FeNi9Pt2 (P4/mmm, no. 123) by r²SCAN -> number of 3d electrons per iron atom in filled states 6.6, normalized first moment of the occupied Fe 3d projected density of states about EF -3.66 eV, number of 3d electrons per nickel atom in filled states 8.8, normalized first moment of the occupied Ni 3d projected density of states about EF -2.29 eV, number of 5d electrons per platinum atom in filled states 9.1, normalized first moment of the occupied Pt 5d projected density of states about EF -3.96 eV
Zr2MnGe2 (P4/mbm, no. 127) by r²SCAN -> number of 4d electrons per zirconium atom in filled states 3.2, normalized first moment of the occupied Zr 4d projected density of states about EF -2.18 eV, number of 3d electrons per manganese atom in filled states 5.6, normalized first moment of the occupied Mn 3d projected density of states about EF -2.66 eV, number of 4s electrons per germanium atom in filled states 1.3, normalized first moment of the occupied Ge 4s projected density of states about EF -9.37 eV
Ba2TiNbO6 (Fm-3m, no. 225) by r2SCAN+U -> number of 5p electrons per barium atom in filled states 5.9, Ba 5p-band center vs. VBM (occupied states) -13.38 eV, number of 3d electrons per titanium atom in filled states 2.1, Ti 3d-band center vs. VBM (occupied states) -4.77 eV, number of 4d electrons per niobium atom in filled states 2.7, Nb 4d-band center vs. VBM (occupied states) -5.85 eV
HoPaN2Se (I4mm, no. 107) by r²SCAN -> number of 2p electrons per nitrogen atom in filled states 3.8, N 2p-band center vs. VBM (occupied states) -2.29 eV, number of 4p electrons per selenium atom in filled states 4.7, Se 4p-band center vs. VBM (occupied states) -1.71 eV
MgPd2Zn3 (C2/m, no. 12) by r²SCAN -> number of 4d electrons per palladium atom in filled states 9.6, normalized first moment of the occupied Pd 4d projected density of states about EF -3.19 eV, number of 3d electrons per zinc atom in filled states 10, normalized first moment of the occupied Zn 3d projected density of states about EF -7.59 eV
TmMnGe (Pnma, no. 62) by r²SCAN -> number of 5d electrons per thulium atom in filled states 2.2, normalized first moment of the occupied Tm 5d projected density of states about EF -2.50 eV, number of 3d electrons per manganese atom in filled states 5.5, normalized first moment of the occupied Mn 3d projected density of states about EF -3.17 eV, number of 4s electrons per germanium atom in filled states 1.4, normalized first moment of the occupied Ge 4s projected density of states about EF -9.15 eV
YScMgAg (F-43m, no. 216) by r²SCAN -> number of 4d electrons per yttrium atom in filled states 2.5, normalized first moment of the occupied Y 4d projected density of states about EF -1.49 eV, number of 3d electrons per scandium atom in filled states 1.8, normalized first moment of the occupied Sc 3d projected density of states about EF -1.21 eV, number of 4d electrons per silver atom in filled states 9.7, normalized first moment of the occupied Ag 4d projected density of states about EF -4.97 eV
lithium tantalate (C2/m, no. 12) by r²SCAN -> number of 5d electrons per tantalum atom in filled states 2.3, Ta 5d-band center vs. VBM (occupied states) -3.50 eV, number of 2p electrons per oxygen atom in filled states 5.0, O 2p-band center vs. VBM (occupied states) -2.11 eV